DFT results

compound	system	theory	remark	result
amorphous In-Ga-Zn oxide (In:Ga:Zn = 4:2:3)	O atom (bonded to 3 In; 3.99 Å from the defect) at interstitial H (charge +1; as a hydroxyl; nearest metals Zn at 2.4 Å, In at 2.5 Å, Zn at 2.6 Å, In at 2.7 Å and Ga at 3.0 Å)	DFT (r2SCAN)	not checked against measurements; a learned potential made the glass; without the cell's charged background, about 0.2 eV higher per unit of positive charge; with the core hole its sign may differ	initial-state O 1s binding-energy shift (relative to its element's mean in the defect-free film) 0.01 eV; initial-state O 1s binding-energy shift (relative to the same atom without the defect) 0.08 eV
amorphous InGaZnO₄ (a-InGaZnO₄)	O atom (bonded to 2 In and 1 Zn; 3.59 Å from the defect) at an O vacancy holding one H (charge +1; as H on metal; the missing O was bonded to 1 In, 1 Ga and 1 Zn; nearest metals In at 1.9 Å, Ga at 2.3 Å, Zn at 2.4 Å, In at 2.8 Å and In at 3.4 Å)	DFT (r2SCAN)	not checked against measurements; a learned potential made the glass; without the cell's charged background, about 0.2 eV higher per unit of positive charge; with the core hole its sign may differ	initial-state O 1s binding-energy shift (relative to its element's mean in the defect-free film) -0.38 eV; initial-state O 1s binding-energy shift (relative to the same atom without the defect) 0.14 eV
amorphous In-Zn oxide (In:Zn = 1:1)	O atom (bonded to 2 In and 2 Zn; 3.74 Å from the defect) at an O vacancy (charge 0; the missing O was bonded to 3 In and 1 Zn; nearest metals In at 2.0 Å, In at 2.4 Å, Zn at 2.6 Å, In at 2.8 Å and Zn at 3.4 Å)	DFT (r2SCAN)	not checked against measurements; a learned potential made the glass; with the core hole its sign may differ	initial-state O 1s binding-energy shift (relative to its element's mean in the defect-free film) 0.34 eV; initial-state O 1s binding-energy shift (relative to the same atom without the defect) 0.10 eV
amorphous In-Ga-Zn oxide (In:Ga:Zn = 4:1:1)	O atom (bonded to 3 In; 3.06 Å from the defect) at an O vacancy holding one H (charge -1; as H on metal; the missing O was bonded to 3 In and 1 Zn; nearest metals Zn at 1.6 Å, In at 2.1 Å, In at 2.2 Å, In at 3.6 Å and In at 3.7 Å)	DFT (r2SCAN)	not checked against measurements; a learned potential made the glass; it may ionize in a larger cell; metals trap two of the electrons, and in HSE06 such forms are almost never as stable as charge +1; includes a lasting rearrangement of the glass; without the cell's charged background, about 0.2 eV higher per unit of positive charge; with the core hole its sign may differ	initial-state O 1s binding-energy shift (relative to its element's mean in the defect-free film) -0.39 eV; initial-state O 1s binding-energy shift (relative to the same atom without the defect) 0.03 eV
amorphous In-Zn-O with In:Zn = 1:3	O atom (bonded to 1 In and 2 Zn; 3.81 Å from the defect) at interstitial H (charge -1; as a hydroxyl; nearest metals Zn at 2.3 Å, Zn at 2.5 Å, Zn at 2.6 Å, In at 2.7 Å and Zn at 3.0 Å)	DFT (r2SCAN)	not checked against measurements; a learned potential made the glass; it may ionize in a larger cell; metals trap two of the electrons, and in HSE06 such forms are almost never as stable as charge +1; without the cell's charged background, about 0.2 eV higher per unit of positive charge; with the core hole its sign may differ	initial-state O 1s binding-energy shift (relative to its element's mean in the defect-free film) -0.51 eV; initial-state O 1s binding-energy shift (relative to the same atom without the defect) -0.01 eV
amorphous Ga-Zn-O with Ga:Zn = 1:2	O atom (bonded to 1 Ga and 2 Zn; 2.95 Å from the defect) at interstitial H (charge -1; as H on metal; nearest metals Ga at 1.6 Å, Zn at 1.8 Å, Zn at 2.8 Å, Ga at 2.9 Å and Ga at 2.9 Å)	DFT (r2SCAN)	not checked against measurements; a learned potential made the glass; usually not the lowest form at this charge; without the cell's charged background, about 0.2 eV higher per unit of positive charge; with the core hole its sign may differ	initial-state O 1s binding-energy shift (relative to its element's mean in the defect-free film) -0.56 eV; initial-state O 1s binding-energy shift (relative to the same atom without the defect) -0.06 eV
amorphous In-Ga-Zn oxide (In:Ga:Zn = 1:1:2)	O atom (bonded to 1 Ga and 3 Zn; 2.87 Å from the defect) at an O vacancy holding one H (charge +1; as H on metal; the missing O was bonded to 1 In and 2 Zn; nearest metals Zn at 1.8 Å, Zn at 1.9 Å, In at 2.8 Å, Zn at 2.8 Å and Zn at 3.3 Å)	DFT (r2SCAN)	not checked against measurements; a learned potential made the glass; without the cell's charged background, about 0.2 eV higher per unit of positive charge; with the core hole its sign may differ	initial-state O 1s binding-energy shift (relative to its element's mean in the defect-free film) -0.17 eV; initial-state O 1s binding-energy shift (relative to the same atom without the defect) 0.00 eV
amorphous In-Ga-O with In:Ga = 3:1	O atom (bonded to 3 In and 1 Ga; 2.94 Å from the defect) at an O vacancy holding two H (charge +2; as one H on metal and a hydroxyl; the missing O was bonded to 3 In; nearest metals In at 1.8 Å, In at 2.2 Å, In at 2.3 Å, In at 3.7 Å and In at 3.7 Å)	DFT (r2SCAN)	not checked against measurements; a learned potential made the glass; without the cell's charged background, about 0.2 eV higher per unit of positive charge; with the core hole its sign may differ	initial-state O 1s binding-energy shift (relative to its element's mean in the defect-free film) 0.10 eV; initial-state O 1s binding-energy shift (relative to the same atom without the defect) 0.03 eV
non-crystalline In–Ga–Zn oxide with [In]:[Ga]:[Zn] = 5:1:6	O atom (bonded to 4 In; 3.17 Å from the defect) at an O vacancy holding one H (charge +1; as H on metal; the missing O was bonded to 4 In; nearest metals In at 1.9 Å, In at 2.3 Å, In at 2.3 Å, In at 2.4 Å and In at 3.8 Å)	DFT (r2SCAN)	not checked against measurements; a learned potential made the glass; without the cell's charged background, about 0.2 eV higher per unit of positive charge; with the core hole its sign may differ	initial-state O 1s binding-energy shift (relative to its element's mean in the defect-free film) 0.11 eV; initial-state O 1s binding-energy shift (relative to the same atom without the defect) 0.04 eV
non-crystalline In–Ga–Zn oxide with [In]:[Ga]:[Zn] = 2:1:1	O atom (bonded to 3 In; 3.33 Å from the defect) at interstitial H (charge -1; as H on metal; nearest metals Ga at 1.5 Å, In at 2.3 Å, In at 2.9 Å, In at 3.1 Å and In at 3.3 Å)	DFT (r2SCAN)	not checked against measurements; a learned potential made the glass; usually not the lowest form at this charge; includes a lasting rearrangement of the glass; without the cell's charged background, about 0.2 eV higher per unit of positive charge; with the core hole its sign may differ	initial-state O 1s binding-energy shift (relative to its element's mean in the defect-free film) -0.24 eV; initial-state O 1s binding-energy shift (relative to the same atom without the defect) 0.02 eV
amorphous Ga2O3	O atom (bonded to 3 Ga; 2.32 Å from the defect) at an O vacancy holding one H (charge -1; as H on metal; the missing O was bonded to 4 Ga; nearest metals Ga at 1.2 Å, Ga at 1.5 Å, Ga at 3.2 Å, Ga at 3.4 Å and Ga at 3.4 Å)	DFT (r2SCAN)	not checked against measurements; a learned potential made the glass; metals trap two of the electrons, and in HSE06 such forms are almost never as stable as charge +1; without the cell's charged background, about 0.2 eV higher per unit of positive charge; with the core hole its sign may differ	initial-state O 1s binding-energy shift (relative to its element's mean in the defect-free film) 0.14 eV; initial-state O 1s binding-energy shift (relative to the same atom without the defect) -0.17 eV
amorphous In₂O₃ (a-In₂O₃)	O atom (bonded to 4 In; 3.28 Å from the defect) at an O vacancy holding two H (charge +2; as one H on metal and a hydroxyl; the missing O was bonded to 4 In; nearest metals In at 2.0 Å, In at 2.3 Å, In at 2.4 Å, In at 3.0 Å and In at 3.7 Å)	DFT (r2SCAN)	not checked against measurements; a learned potential made the glass; without the cell's charged background, about 0.2 eV higher per unit of positive charge; with the core hole its sign may differ	initial-state O 1s binding-energy shift (relative to its element's mean in the defect-free film) 0.08 eV; initial-state O 1s binding-energy shift (relative to the same atom without the defect) -0.06 eV
amorphous In-Ga-Zn oxide (In:Ga:Zn = 2:3:1)	O atom (bonded to 3 In and 1 Ga; 2.89 Å from the defect) at interstitial H (charge +1; as a hydroxyl; nearest metals Ga at 2.4 Å, Ga at 2.7 Å, In at 2.7 Å, Zn at 2.8 Å and Ga at 2.9 Å)	DFT (r2SCAN)	not checked against measurements; a learned potential made the glass; without the cell's charged background, about 0.2 eV higher per unit of positive charge; with the core hole its sign may differ	initial-state O 1s binding-energy shift (relative to its element's mean in the defect-free film) 0.27 eV; initial-state O 1s binding-energy shift (relative to the same atom without the defect) 0.21 eV
amorphous Ga-Zn-O with Ga:Zn = 1:1	O atom (bonded to 3 Zn; 2.97 Å from the defect) at an O vacancy holding two H (charge +2; as one H on metal and a hydroxyl; the missing O was bonded to 2 Ga and 1 Zn; nearest metals Ga at 1.7 Å, Ga at 2.1 Å, Zn at 2.2 Å, Zn at 3.3 Å and Zn at 3.5 Å)	DFT (r2SCAN)	not checked against measurements; a learned potential made the glass; without the cell's charged background, about 0.2 eV higher per unit of positive charge; with the core hole its sign may differ	initial-state O 1s binding-energy shift (relative to its element's mean in the defect-free film) -0.73 eV; initial-state O 1s binding-energy shift (relative to the same atom without the defect) -0.12 eV
non-crystalline In–Ga–Zn oxide with [In]:[Ga]:[Zn] = 1:3:6	O vacancy holding one H (charge +1)	DFT (r2SCAN)	not checked against measurements; a learned potential made the glass; without the cell's charged background, about 0.2 eV higher per unit of positive charge; with the core hole its sign may differ; some sites include a lasting rearrangement of the glass	initial-state O 1s binding-energy shift (averaged over the O within 4 Å of the defect, relative to the same atoms without it, mean over 12 sites) 0.11 eV; initial-state O 1s binding-energy shift (averaged over the O within 4 Å of the defect, relative to the same atoms without it, lowest of 12 sites) -0.07 eV; initial-state O 1s binding-energy shift (averaged over the O within 4 Å of the defect, relative to the same atoms without it, highest of 12 sites) 0.21 eV
amorphous In-Ga-O with In:Ga = 1:1	O atom (bonded to 1 In and 2 Ga; 2.92 Å from the defect) at interstitial H (charge -1; as a hydroxyl; nearest metals Ga at 2.4 Å, In at 2.6 Å, Ga at 2.9 Å, Ga at 3.0 Å and Ga at 3.1 Å)	DFT (r2SCAN)	not checked against measurements; a learned potential made the glass; metals trap two of the electrons, and in HSE06 such forms are almost never as stable as charge +1; includes a lasting rearrangement of the glass; without the cell's charged background, about 0.2 eV higher per unit of positive charge; with the core hole its sign may differ	initial-state O 1s binding-energy shift (relative to its element's mean in the defect-free film) 0.15 eV; initial-state O 1s binding-energy shift (relative to the same atom without the defect) 0.05 eV
amorphous In-Ga-Zn oxide (In:Ga:Zn = 3:1:2)	O atom (bonded to 3 In and 1 Ga; 3.73 Å from the defect) at interstitial H (charge -1; as H on metal; nearest metals Ga at 1.6 Å, In at 2.2 Å, Zn at 3.2 Å, Zn at 3.3 Å and Zn at 3.3 Å)	DFT (r2SCAN)	not checked against measurements; a learned potential made the glass; usually not the lowest form at this charge; without the cell's charged background, about 0.2 eV higher per unit of positive charge; with the core hole its sign may differ	initial-state O 1s binding-energy shift (relative to its element's mean in the defect-free film) -0.16 eV; initial-state O 1s binding-energy shift (relative to the same atom without the defect) 0.04 eV
non-crystalline In–Ga–Zn oxide with [In]:[Ga]:[Zn] = 1:1:4	O atom (bonded to 1 In, 1 Ga and 1 Zn; 3.84 Å from the defect) at interstitial H (charge +1; as a hydroxyl; nearest metals Ga at 2.4 Å, Zn at 2.6 Å, In at 2.6 Å, Ga at 3.1 Å and Ga at 3.5 Å)	DFT (r2SCAN)	not checked against measurements; a learned potential made the glass; without the cell's charged background, about 0.2 eV higher per unit of positive charge; with the core hole its sign may differ	initial-state O 1s binding-energy shift (relative to its element's mean in the defect-free film) 0.38 eV; initial-state O 1s binding-energy shift (relative to the same atom without the defect) 0.27 eV
amorphous In-Ga-Zn oxide (In:Ga:Zn = 3:2:1)	O atom (bonded to 2 In and 1 Ga; 2.04 Å from the defect) at interstitial H (charge -1; as a hydroxyl; nearest metals Ga at 2.4 Å, In at 2.8 Å, In at 2.9 Å, In at 3.1 Å and Ga at 3.1 Å)	DFT (r2SCAN)	not checked against measurements; a learned potential made the glass; metals trap two of the electrons, and in HSE06 such forms are almost never as stable as charge +1; includes a lasting rearrangement of the glass; without the cell's charged background, about 0.2 eV higher per unit of positive charge; with the core hole its sign may differ	initial-state O 1s binding-energy shift (relative to its element's mean in the defect-free film) 0.20 eV; initial-state O 1s binding-energy shift (relative to the same atom without the defect) 0.00 eV
amorphous In-Ga-Zn oxide (In:Ga:Zn = 2:1:2)	O atom (bonded to 2 In and 1 Ga; to 2 In, 1 Ga and 1 Zn without the defect; 2.61 Å from the defect) at an O vacancy (charge 0; the missing O was bonded to 1 In, 1 Ga and 1 Zn; nearest metals Zn at 1.7 Å, In at 1.8 Å, Ga at 2.4 Å, Zn at 2.9 Å and In at 3.2 Å)	DFT (r2SCAN)	not checked against measurements; a learned potential made the glass; with the core hole its sign may differ	initial-state O 1s binding-energy shift (relative to its element's mean in the defect-free film) -0.03 eV; initial-state O 1s binding-energy shift (relative to the same atom without the defect) 0.36 eV
amorphous Ga-Zn-O with Ga:Zn = 5:1	O atom (bonded to 2 Ga and 1 Zn; to 1 Ga and 2 Zn without the defect; 3.41 Å from the defect) at interstitial H (charge -1; as a hydroxyl; nearest metals Ga at 2.4 Å, Ga at 2.4 Å, Zn at 2.9 Å, Ga at 2.9 Å and Ga at 3.3 Å)	DFT (r2SCAN)	not checked against measurements; a learned potential made the glass; metals trap two of the electrons, and in HSE06 such forms are almost never as stable as charge +1; without the cell's charged background, about 0.2 eV higher per unit of positive charge; with the core hole its sign may differ	initial-state O 1s binding-energy shift (relative to its element's mean in the defect-free film) -1.04 eV; initial-state O 1s binding-energy shift (relative to the same atom without the defect) -0.25 eV